First-principles data

crystal, symmetry, system, method, remark, result
cubic tin nitride, "I-43d, cubic", -, MACE-MPA-0 (machine-learned potential), without LO-TO splitting, highest Γ-point phonon frequency 655 1/cm
In2PSb, P3m1, at 4 GPa, DFT (LDA), -, relative change in volume ΔV/V_0 -6.054 %
zirconium nitride bromide, -, two-dimensional structure, DFT (LDA), without LO-TO splitting, highest Γ-point phonon frequency 663 1/cm
hexagonal barium hydride chloride, "P63/mmc, hexagonal", -, DFT (r2SCAN), -, lowest optical phonon frequency at Γ (imaginary shown as negative) 68.22 1/cm
hexagonal Ag6CTe, "P-6m2, hexagonal", -, DFT (PBE), -, volume 19.7 A^3/atom
monoclinic W3MnCo4P4, "Pm, monoclinic", under biaxial strain of +0.8% in the (010) plane, DFT (PBEsol), doubtful, half-trace of the in-plane stress tensor (compression negative) 2.291 GPa
trigonal Ge2BiGaTe5, "P3m1, trigonal", -, r2SCAN+rVV10, -, volume 29.1 A^3/atom
hexagonal ScIn2P2As, "P-6m2, hexagonal", -, optB88-vdW, -, calculated bandgap energy 0.00 eV